Calculated properties

At the SevenNet-l3i5+D3(BJ) (machine-learned potential) level, BaMgAsF [P4/nmm] shows a ΔH_f of -2.10 eV per atom.

According to optB88-vdW, rhombohedral AlAsInP [#160] has a lowest zone-centre optic mode frequency (negative when imaginary) of 65.70 cm⁻¹.

According to PBEsol, rhombohedral Al₂As₅In₅P₂ [#160] ([0001] axis strained by +2%, remaining dimensions unchanged) has a mean nearest-neighbor separation of 2.555 Å, a d_min(As–first shell) of 2.479 Å and a distance from arsenic to the furthest atom in its first coordination sphere of 2.677 Å.

At the PBEsol level, W2CuPt [Pmm2] shows a ΔH_f of 0.04 eV per atom.

According to PBEsol, rhombohedral CNTiW [#160] has a D_calc of 10.83 g/cm³, a mean nearest-neighbor separation of 2.115 Å, a lattice constant a of 3.025 Å, a length of lattice vector c of 14.96 Å and a mean distance between the tungsten site and the 6 closest atoms of 2.161 Å.

According to LDA, hexagonal Al₂B₃GaN₆ [#187] has a calculated electronic band gap of 0.85 eV.

According to LDA, monoclinic Ge₂PdPt₃Si₂ [#6] has a density of states within about 0.2 eV of the Fermi energy of 0.257 states/eV per atom.

At the PET-OMat-S (machine-learned potential) level, Au2InSb [P21/m] shows a lowest zone-centre optic mode frequency (negative when imaginary) of 30.19 cm⁻¹.